{"formula": "amorphous 5:1:6 indium-gallium-zinc oxide", "case": "13 O atoms (those within 4 Å of the defect) at an O vacancy (charge +2; the missing O was bonded to 1 In, 1 Ga and 2 Zn; nearest metals Zn at 2.0 Å, Ga at 2.1 Å, In at 2.3 Å, Zn at 2.8 Å and Zn at 3.0 Å)", "xc": "DFT-r2SCAN", "remark": "not checked against measurements; a learned potential made the glass; without the cell's charged background, about 0.2 eV higher per unit of positive charge", "initial-state ⟨EB(defect) − EB(no defect)⟩ for the O 1s level of the same atoms [eV]": 0.40}
{"formula": "alpha-Al2O3", "sg": "R-3c", "case": "F on O's site next to Mg on Al's site, in its lowest form at each charge", "xc": "HSEsol", "remark": "the supercell may bias an open shell's anisotropy; not checked against measurements", "lowest eigenvalue of the elastic dipole tensor in charge state +1, with the Fermi level at the VBM (positive for lattice expansion) [eV]": 4.7, "median eigenvalue of Pij for q = +1 and EF = Ev (positive = lattice expansion) [eV]": 9.4, "largest principal elastic dipole component, q = +1, Fermi level referenced to and set at the VBM (positive sign for lattice dilation) [eV]": 13.8}
{"formula": "NF3 adsorbed on α-cristobalite SiO2(101) with 2.4 × 10¹⁴ OSiMe3 and 2.4 × 10¹⁴ OH per cm²", "case": "coverage 0.61 per nm², reacted: split into CH3NF2 (with CH3 from the surface, unbound) and F (on Si), 1 F-N bond opened", "xc": "ωB97M-V//r2SCAN+rVV10", "remark": "not checked against measurements; one of several forms of this termination; other products may be lower", "reactive adsorption energy E_ads vs. gas-phase adsorbate (more negative = stronger binding) [eV]": -3.80}
{"formula": "α-In2Se3 homobilayer (both tetrahedrally coordinated sides at the outer surfaces) switching from AbBcA BaCcB to AbBcA CbAaC by interlayer sliding", "case": "P⊥ = 1 GPa, sites bottom → top, anions uppercase", "xc": "rev-vdW-DF2", "remark": "not checked against measurements; a layer's own planes slip at some shifts, so it may keep its form only by symmetry", "cell parameter a (kept at the isolated-layer value) [Å]": 4.057, "change in the electrostatic potential step (top vacuum minus bottom vacuum) [mV]": -83.5, "out-of-plane 2D switchable polarisation (magnitude of ΔPz/2) [pC/m]": 0.370}
{"formula": "bare C54-TiSi2(001)", "case": "surface Ti atom (bonded to 8 Si, and to N of the adsorbate; level with the adsorbate-free surface's top heavy atom) beside intact adsorbed N2H4, coverage 0.64 per nm²", "xc": "RPBE ΔSCF on r2SCAN+rVV10 geometries", "remark": "its lab check passed, but had no case like this; the thin slab distorts; the surface is metastable, as it has a lower form; its calibration, in a metal, may not carry over", "Ti 2p3/2 BE (vs. EF, one-point calibration to experiment) [eV]": 453.98}
{"formula": "a-Si3N4 with 4.3 NH2/nm² and 4.3 NH/nm²", "case": "tetraisopropoxohafnium adsorbed on a full inhibitor layer of acetylacetone (enol) (bound by Hacac + NH2* → C5H7O2* + NH3; 3.4 per nm²), 1.16 nm² of surface per supercell", "xc": "HSE06-D3(BJ)//r2SCAN+rVV10", "remark": "not checked against measurements; crowded by its periodic images; one patch of a glass that a learned potential made; the slab has a lower form", "adsorption energy for molecular (undissociated) adsorption, negative if favorable [eV]": -1.29}
{"formula": "gaseous SnMe3(CH2Ph)", "case": "name: (benzyl)trimethyltin", "xc": "ωB97M-V//ωB97X-D3(BJ)", "remark": "not checked against measurements; the ion is at best metastable", "adiabatic electron affinity [eV]": -0.45, "vertical detachment energy (VDE) of the anion [eV]": 0.80}
{"formula": "monoclinic HfO2", "sg": "P2_1/c, monoclinic", "case": "Mo_i, charge -1, spin 1/2, about C1 symmetry, nucleus: Mo with 5 O at 2.12 to 2.36 Å and 3 Hf at 2.53 to 2.82 Å, part of the defect and with the most spin", "xc": "DFT-HSE06", "remark": "not checked against measurements", "⁹⁵Mo quadrupolar coupling constant CQ [MHz]": 4.56, "quadrupolar asymmetry parameter ηQ": 0.49}
{"formula": "cubic diamond (C)", "case": "Sb_C", "xc": "DFT-r2SCAN", "shortest Sb–C separation, defect charge +1 [Å]": 1.87, "Sb off-site displacement, q = +1 [Å]": 0.01, "shortest Sb–C separation, defect charge 0 [Å]": 1.87, "Sb off-site displacement, q = 0 [Å]": 0.01}
{"formula": "CO-covered Si-terminated TaSi2(10-12)", "case": "slab area 1.53 × 10⁻¹⁴ cm² per cell", "xc": "rev-vdW-DF2", "remark": "not checked against measurements", "adsorption energy per adsorbate averaged over the adlayer, 0.7 per square nanometre, negative if bound [eV]": -1.42, "adsorption energy per adsorbate averaged over the adlayer, 2.0 per square nanometre, negative if bound [eV]": -1.39, "adsorption energy per adsorbate averaged over the adlayer, 3.9 per square nanometre, negative if bound [eV]": -1.35, "adsorption energy per adsorbate averaged over the adlayer, 5.9 per square nanometre, negative if bound [eV]": -1.25, "adsorption energy per adsorbate averaged over the adlayer, 9.8 per square nanometre, negative if bound [eV]": -0.91, "adsorption energy per adsorbate averaged over the adlayer, 13.1 per square nanometre, negative if bound [eV]": -0.74}
{"formula": "reaction cyclo[C(CH3)N(CH3)SiN(CH3)]* → SiN(C(CH3)(NCH3))(CH3)* on Ru(10-11)", "xc": "harmonic transition-state theory on RPBE//rev-vdW-DF2", "log10 of the forward rate constant in s⁻¹ at 200 °C": 11.5, "log10 of the forward rate constant in s⁻¹ at 300 °C": 11.8, "log10 of the forward rate constant in s⁻¹ at 400 °C": 12.0, "log10(k_rev/s⁻¹) at 300 °C": 6.0}
{"formula": "amorphous Ga-Zn-O with Ga:Zn = 1:2", "case": "O atom (bonded to 1 Ga and 3 Zn; 3.38 Å from the defect) at interstitial H (charge -1; as a hydroxyl; nearest metals Ga at 2.3 Å, Zn at 2.3 Å, Zn at 2.4 Å, Zn at 2.6 Å and Zn at 2.7 Å)", "xc": "DFT-r2SCAN", "remark": "not checked against measurements; a learned potential made the glass; metals trap two of the electrons, and in HSE06 such forms are almost never as stable as charge +1; includes a lasting rearrangement of the glass; without the cell's charged background, about 0.2 eV higher per unit of positive charge; with the core hole its sign may differ", "ΔEB(O 1s, initial state) with respect to the pristine-film O average [eV]": 0.31, "initial-state O 1s core-level binding energy shift relative to the same atom in the defect-free structure [eV]": -0.14}
{"formula": "clean Pt(111)", "case": "reaction HfCl4 → HfCl3* + Cl*, 1.07 nm² of surface per supercell", "xc": "optB88-vdW//r2SCAN+rVV10", "remark": "r2SCAN+rVV10 missed its lab check on barriers; its electronic state is in doubt", "ΔE‡ (from the adsorbed state) [eV]": 0.29, "ETS relative to the separated reactants [eV]": -1.23}
{"formula": "Tm-substituted m-phase HfO2 (P21/c) with a Tm cation fraction of 12.5% and a compensating O-vacancy fraction of 3.12%", "case": "cell and ions relaxed to zero stress, single Hf28Tm4O62 SQS cell", "xc": "DFT-HSE06", "remark": "not checked against measurements; 4f levels left out", "calculated electronic band gap (counting any defect levels) [eV]": 5.3}
{"formula": "Ce-doped antipolar orthorhombic Pbca HfO2 with 6.25% of the cation sites occupied by Ce", "case": "polar-phase (111) in-plane lattice, ε∥ = -2%, this phase in its lowest-energy epitaxial orientation, single quasirandom Hf30Ce2O64 supercell", "xc": "DFT-PBEsol", "remark": "not checked against measurements", "short lattice constant of the pseudocubic cell [Å]": 4.993, "middle pseudocubic lattice parameter [Å]": 5.036, "max(apc, bpc, cpc) [Å]": 5.196}
{"formula": "otherwise clean Si(001)-2×1", "case": "reaction GeH3* → GeH2* + H* (decomposition of an adsorbed fragment; the group's H moves to a surface Si atom that is three or more bonds from its site, and its Ge atom bonds to a surface Si atom that is two bonds from its site) at the two atoms of one dimer (Ge-GeH3 and Ge-H), 2.36 nm² cell", "xc": "HSE06-D3(BJ)//r2SCAN+rVV10", "remark": "r2SCAN+rVV10 missed its lab check on barriers; a bare dimer is flat rather than buckled in some state; a lower path may exist; a spin crossing wasn't calculated; a structure isn't fully relaxed", "activation energy barrier (Ea) [eV]": 0.70, "reverse barrier height Eb,rev [eV]": 1.45}